elementary step CH$_{3}$OH* + * → CH$_{3}$* + OH* on Si-terminated TaSi$_{2}$(10$\bar{1}$2) / optB88-vdW//rev-vdW-DF2 (remark: the same calculation in rev-vdW-DF2 missed its lab check; a structure isn't fully relaxed; a lower path, on which other bonds change too, may exist) / forward barrier E$_{a}$,fwd, referenced to the adsorbed reactant 1.07 eV / transition-state energy referenced to the vapor-phase reactant 0.45 eV
CCHC(C)CHCCHC(a) → CCHC(C)CHC(a) + CHC(a) on the ruthenium (10$\bar{1}$1) surface / RPBE//rev-vdW-DF2 / forward barrier E$_{a}$,fwd, referenced to the adsorbed reactant 1.03 eV
surface reaction CHCHCCHC(ads) → CHCCCHC(ads) + H(ads) on C49-TiSi$_{2}$(021) with Si termination (lattice parameters a < c < b) / optB88-vdW//rev-vdW-DF2 (remark: the same calculation in rev-vdW-DF2 missed its lab check; the saddle has no imaginary mode on a rigid slab) / forward barrier E$_{a}$,fwd, referenced to the adsorbed reactant 1.93 eV
chlorine transfer from adsorbed SiHCl$_{3}$ to the Si-terminated TiSi(210) surface (b < c < a setting) to form adsorbed SiHCl$_{2}$ / r2SCAN+rVV10//rev-vdW-DF2 (remark: the same calculation in rev-vdW-DF2 missed its lab check; the barrier may be too low, as DFT didn't follow the whole path) / forward barrier E$_{a}$,fwd, referenced to the adsorbed reactant 0.29 eV / transition-state energy referenced to the vapor-phase reactant -1.10 eV
the reaction Mo(N(CH3)2)2(NH3)* → Mo(N(CH3)2)2* + NH3* on Mo/N-terminated β-Mo2N(001) / r2SCAN+rVV10//rev-vdW-DF2 (remark: the same calculation in rev-vdW-DF2 missed its lab check) / forward barrier E$_{a}$,fwd, referenced to the adsorbed reactant 1.34 eV
the reaction SiOC(CH3)(CHC(CH3)(O))* → acac* + Si* on Ni/Si-terminated NiSi(010) (axes b < a < c), acac: acetylacetonate / optB88-vdW//rev-vdW-DF2 (remark: the same calculation in rev-vdW-DF2 missed its lab check) / forward barrier E$_{a}$,fwd, referenced to the adsorbed reactant 0.99 eV
reaction Ir(hfac)(CO)2* → Ir(hfac)(CO)* + CO* on Ir(211), hfac: hexafluoroacetylacetonate / rev-vdW-DF2 (remark: this method missed its lab check) / forward barrier E$_{a}$,fwd, referenced to the adsorbed reactant 0.02 eV / transition-state energy referenced to the vapor-phase reactant -4.18 eV
Mo(321)-mediated conversion of the SiOC(CH$_{3}$)(CHC(CH$_{3}$)(O)) adsorbate to acetylacetonate and Si adspecies, acac: acetylacetonate / optB88-vdW//rev-vdW-DF2 (remark: the same calculation in rev-vdW-DF2 missed its lab check) / forward barrier E$_{a}$,fwd, referenced to the adsorbed reactant 0.01 eV
reaction cyclo[C(CH2CH3)CH2CH2CHCH]* → EtCpH* + H* on Al/Ni-terminated NiAl(110), EtCpH: 1-ethylcyclopentadiene / r2SCAN+rVV10//rev-vdW-DF2 (remark: the same calculation in rev-vdW-DF2 missed its lab check) / forward barrier E$_{a}$,fwd, referenced to the adsorbed reactant 0.63 eV
the reaction CNH* → NH* + C* on Rh(111) precovered with 4.0 C per nm², 1.01 nm² cell / optB88-vdW//rev-vdW-DF2 (remark: the same calculation in rev-vdW-DF2 missed its lab check on clean surfaces' barriers; the barrier may be too high, as the path starts above the reactants' lowest state; the layer rearranges into a higher form than its reference, and a lower one may exist) / forward barrier E$_{a}$,fwd, referenced to the adsorbed reactant 2.02 eV / coverage-induced shift of the transition-state energy from its clean-surface value, both relative to the gas phase 0.74 eV
reaction Ru(Me-amd)(CO)* → Ru(Me-amd)* + CO* on Ru/Si-terminated CsCl-type RuSi(110), Me-amd: N,N'-dimethylacetamidinate / RPBE//rev-vdW-DF2 / forward barrier E$_{a}$,fwd, referenced to the adsorbed reactant 1.06 eV
CH$_{3}$CH(CH)NC(CH$_{3}$)N* dissociation to CH$_{3}$CH(C)NC(CH$_{3}$)N* + H* at the (0001) surface of cobalt / optB88-vdW//rev-vdW-DF2 (remark: the same calculation in rev-vdW-DF2 missed its lab check) / forward barrier E$_{a}$,fwd, referenced to the adsorbed reactant 0.57 eV